First-principles data

Au_{Mg} in magnesia (charge +3, atom: Mg with 6 O at 2.03 to 2.17 Å, 3.1 Å from the defect) was studied in HSE06 ΔSCF on r²SCAN geometries (remark: such values missed their lab check, which had only other elements; the frozen core may make Mg's shifts 10 to 20% too large), where its Mg 2p binding energy shift with respect to the pristine bulk equals 1.24 eV.
gaseous Ga(O)H (name: hydridooxogallium) was studied in binary-encounter-Bethe (BEB) theory on G0W0 levels//ωB97X-D3(BJ) (remark: not checked against measurements), where its incident electron energy at maximum ionization cross section equals 83 eV.
Cr on Nb's site in B-Nb2O5 (C2/c) was studied in HSE (remark: a charge may not be stable; this method missed its lab check on levels), where its classical CC-diagram barrier to nonradiative electron trapping by a defect of charge -1 equals 0.10 eV.
Within rev-vdW-DF2, the reaction Rh(acac)(cod)* → Rh(cyclo[CCH2CH2CHCHCH2CH2CH])(acac)* + H* on Rh(211) precovered with 7.9 O per nm² (1.78 nm² cell, acac: acetylacetonate, cod: 1,5-cyclooctadiene) (remark: this method missed its lab check on clean surfaces' barriers; the surface itself rearranges) is found to have an activation energy from the adsorbed reactant of 1.03 eV.
An O atom (bonded to 2 In and 2 Zn; 3.54 Å from the defect) at an O vacancy with one H 2.0 Å away (charge -1; as H on metal; the missing O was bonded to 1 In and 3 Zn; the metals nearest to the vacant site are In at 1.6 Å, Zn at 1.9 Å, Zn at 2.1 Å, Zn at 2.6 Å and Zn at 3.3 Å) in amorphous In-Zn oxide (In:Zn = 1:1) was studied in LAK on r²SCAN geometries (remark: such values missed their lab check; a learned potential made the glass; it may ionize in a larger cell; metals trap two of the electrons, and in HSE06 such forms are almost never as stable as charge +1; the sign means little, as η is near 1), where its ¹⁷O quadrupole coupling C_Q (eQV_zz/h) equals 1.63 MHz.
The (Zn_{Ga} + Sn_{In}) complex in indium gallium zinc oxide (P2/m, no. 10) (cations ordered, In site, first shell of 6 O with mean distance 2.19 Å, m_tot = 1 μB at q = +1 and 0 μB at q = 0) was studied in DD-r²SCAN (remark: such values missed their lab check), where its reorganisation energy λ for q = +1, starting at the q = 0 equilibrium geometry equals 0.95 eV, its electron–phonon coupling strength (Huang–Rhys factor) in charge state +1, from the geometry of charge state 0 equals 29, its effective phonon energy at charge +1, +1/0 configuration coordinate equals 28 meV, its reorganisation energy λ for q = 0, starting at the q = +1 equilibrium geometry equals 1.24 eV, its electron–phonon coupling strength (Huang–Rhys factor) in charge state 0, from the geometry of charge state +1 equals 34 and its effective phonon energy at charge 0, +1/0 configuration coordinate equals 32 meV.
A Zn atom (bonded to 4 O; 3.72 Å from the defect) at an O vacancy holding one H (charge -1; as H on metal; the missing O was bonded to 1 Ga and 3 Zn; nearest metals Zn at 1.5 Å, Ga at 1.7 Å, Zn at 2.0 Å, Zn at 2.3 Å and Ga at 3.5 Å) in amorphous 1:3:6 indium-gallium-zinc oxide was studied in LAK on r²SCAN geometries (remark: such values missed their lab check; a learned potential made the glass; metals trap two of the electrons, and in HSE06 such forms are almost never as stable as charge +1), where its nuclear quadrupole coupling constant C_Q of ⁶⁷Zn equals 25.7 MHz.
the polar Pca2₁ phase of HfO₂ with 6.25 cat.% Si and 6.25 cat.% Ti (zero external stress, random alloy modelled by one Hf₂₈Si₂Ti₂O₆₄ SQS) was studied in LDA (remark: not checked against measurements; the polar phase is strongly distorted; uncertain, as one strain is very soft), where its Hill-averaged bulk modulus equals 160 GPa and its GH equals 71 GPa.
Within G0W0 from r²SCAN + r²SCAN relaxation energies, Pdᵢ in Al₇BN₈ (Cm, no. 8) (ordered phase of the alloy) (remark: a lower state may be missing; less sure for a partly filled d or f shell; the host's gap may be too narrow; not converged with the cell's size; not checked against measurements) is found to have a trap level Et − Ev (2+/1+) of 1.02 eV and a trap level Et − Ev (1+/0) of 1.77 eV.
a vacuum-separated HfO₂ (001) slab containing 6 cation planes and constructed from the tetragonal structure (space group P42/nmc) (2 O replaced with 2 NH per face per 25 Å² surface unit cell, indices based on a 3.6 × 3.6 × 5.2 Å unit cell) was studied in r²SCAN on r²SCAN+rVV10 geometries (remark: not checked against measurements; the bare film is only metastable; it may have no barrier to the lower form; only metastable), where its energy of reaction of the bare film with NH₃ to release H₂O, per O replaced by NH (exothermic if negative) equals 1.133 eV.
Within PBEsol on r²SCAN geometries, W migration by the vacancy mechanism in IrAl (Pm-3m) (on Al's site, paired with a vacancy of Al) (remark: not checked against measurements; activation energies built on it missed their lab check) is found to have a 3D migration barrier of 3.74 eV and a peak energy of the highest impurity–vacancy exchange step, measured from the most strongly bound impurity–vacancy pair of 3.74 eV.
Within PBE0-D3(BJ)//ωB97X-D3(BJ), removal of the hexamethyldisilazide ligand from InCl₂(hmds) in the gas phase, leaving InCl₂ (hmds: bis(trimethylsilyl)amido) (remark: not checked against measurements) is found to have a BDE at 0 K of 3.18 eV.
A Zn atom (bonded to 4 O; 3.34 Å from the defect) at interstitial H (charge +1; as a hydroxyl; nearest metals Zn at 2.5 Å, Zn at 2.6 Å, Zn at 2.6 Å, Zn at 2.7 Å and Zn at 2.7 Å) in amorphous Ga-Zn oxide (Ga:Zn = 1:5) was studied in r²SCAN (remark: not checked against measurements; a learned potential made the glass; includes a lasting rearrangement of the glass; without the cell's charged background, about 0.2 eV higher per unit of positive charge; with the core hole its sign may differ), where its Zn 1s binding energy shift in the initial-state approximation, relative to the Zn mean in the pristine film equals -0.42 eV and its initial-state Zn 1s core-level shift (CLS) from the same atom's binding energy in the pristine structure equals -0.05 eV.
Within r²SCAN with HSE06 band edges, Re on Ga's site in Ga7AlAs8 (F-43m) (an ordered alloy, on the 4a site with 4 As neighbours at a mean 2.46 Å) is found to have a lowest stable charge state of 0.00 e.
Sodium impurity atoms dissolved in Mo₃Al intermetallic (Pm-3n, no. 223) (rich limits from the elemental reference phases or the onset of spontaneous vacancy formation, neglecting secondary compound phases) was studied in PBEsol on r²SCAN geometries (remark: the same calculation in r2SCAN missed its lab check; this route is in doubt), where its equilibrium activation energy Q for diffusion via Mo vacancies in the Mo-rich limit, measured from its lowest-energy site equals 6.12 eV and its equilibrium activation energy for diffusion by the Mo vacancy mechanism, relative to its most stable site (Al-rich limit) equals 5.54 eV.
Within r²SCAN+rVV10 + transition-state theory with a kT/h prefactor, an S vacancy near the a-HfO₂/monolayer-WS₂ interface (1.5 Å into the monolayer WS2 from interface 2, total charge +1, reaction: H in the S vacancy → the vacancy + H on a nearby anion) (remark: one path at one site in one model; the products have a lower arrangement; not checked against measurements) is found to have a zero-point-corrected log10 of the reverse reaction rate in s⁻¹ at 125 °C of -15.8 and a zero-point-corrected log10 of the reverse reaction rate in s⁻¹ at 400 °C of -3.9.
A Cl atom (bonded to Hf; one of 4 alike) of intact adsorbed HfCl4 on α-cristobalite SiO₂(101) with a surface NH₂ density of 4.9 nm⁻² (areal coverage of 0.61 per square nanometer) was studied in PBEsol ΔSCF on r²SCAN+rVV10 geometries (remark: its lab check passed, but had no case like this; one of several forms of this termination; the surface is metastable, as it has a lower form), where its Cl 2p3/2 BE (vs. E_vac of the adsorbate-free surface, one-point calibration to experiment) equals 203.07 eV.
Within G0W0@ωB97X-D3(BJ)//ωB97X-D3(BJ), gaseous SnMe(OH)2 (name: dihydroxo(methyl)tin) (remark: not checked against measurements) is found to have a binding energy of occupied level 7, counted from the highest, with levels of like energy grouped of 12.2 eV, a binding energy of occupied level 8, counted from the highest, with levels of like energy grouped of 13.4 eV, a binding energy of occupied level 9, counted from the highest, with levels of like energy grouped of 13.9 eV, a binding energy of occupied level 10, counted from the highest, with levels of like energy grouped of 14.6 eV, a binding energy of occupied level 11, counted from the highest, with levels of like energy grouped of 16.1 eV and a binding energy of occupied level 12, counted from the highest, with levels of like energy grouped of 17.1 eV.
Within r²SCAN, Sb_{N} in tungsten mononitride (Pm-3m, no. 221) (remark: not checked against measurements) is found to have a defect formation energy of dissolved Sb, chemical potentials set by bulk Sb and N₂ of 7.49 eV.
Within ωB97M-V//ωB97X-D3(BJ), the gas-phase silylation reaction Ta(CH₃O)₅ + Si₂H₆ → Ta(CH₃O)₄(SiH₃) + SiH₃OCH₃ (remark: not checked against measurements) is found to have an enthalpy change of the reaction at 298 K of 35.5 kJ/mol, a ΔG_rxn (100 °C, 1 bar) of 30.0 kJ/mol, a ΔG_rxn (200 °C, 1 bar) of 29.0 kJ/mol, a ΔG_rxn (300 °C, 1 bar) of 28.1 kJ/mol and a ΔG_rxn (400 °C, 1 bar) of 27.3 kJ/mol.
wurtzite Al₀.₆₇Sc₀.₃₃N with Hf on 8.33% of the cation sites and C on 8.33% of the anion sites (zero external stress, random alloy modelled by one Al₂₈Sc₁₆Hf₄C₄N₄₄ SQS) was studied in r²SCAN+rVV10, where its static dielectric constant perpendicular to c at fixed strain equals 10.27 and its ε33^S (static) equals 16.46.
Within PBEsol with a finer k-mesh on r²SCAN+rVV10 geometries, (001)-oriented polar orthorhombic Hf₀.₅Zr₀.₅O₂ (space group Pca2_1) between short-circuited boron-terminated TiB₂(0001) electrodes (ferroelectric: ordered alloy, 8 cation layers, single domain, electrodes: AlB₂-type TiB₂ strained to the ferroelectric, interfaces: abrupt, polarization reference: cubic fluorite) (remark: the same calculation in HSE06 missed its lab check) is found to have an electron injection barrier at the electrode to which the polarization points of 2.70 eV and a p-type Schottky barrier with polarisation pointing towards the interface of 1.40 eV.
A PKA on the P sublattice of indium(III) phosphide (F-43m, no. 216) (one simulation of a primary knock-on atom with 4 bonds to indium, 0 K cell of 144 atoms, launched with 10.9 eV roughly 3° off [100] and 52° from head-on toward a bonded neighbor, launch line passing 1.9 Å from the indium atom 4.5 Å ahead) was studied in r²SCAN molecular dynamics, where its E_pot(t = 4.05 fs) − E_pot(perfect crystal) equals 0.55 eV, its E_pot(t = 5.45 fs) − E_pot(perfect crystal) equals 0.96 eV, its E_pot(t = 8.35 fs) − E_pot(perfect crystal) equals 2.04 eV, its E_pot(t = 11.44 fs) − E_pot(perfect crystal) equals 3.29 eV, its E_pot(t = 18.47 fs) − E_pot(perfect crystal) equals 5.31 eV and its E_pot(t = 26.84 fs) − E_pot(perfect crystal) equals 5.94 eV.
An ordered monolayer of the thiol C12H23F3S (R-SH → RS* + H*, R = 12,12,12-trifluorododecyl, H* on a surface anion) on adsorbate-free monoclinic ZrO₂(-111) surface was studied in rev-vdW-DF2 (remark: this kind of calculation missed its lab check; at one density or more, protons moved, so the layer isn't quite the equation's product), where its most favorable packing density by energy per molecule (2.25 or 4.51) equals 2.25 molecules/nm².